Computed values

DFT-HSE06 predicts that ordered Ba₀.₅Ca₁.₅BeN₂ (space group Amm2, no. 38) has an average distance between Ca and its 5 nearest neighbours of 2.606 angstrom.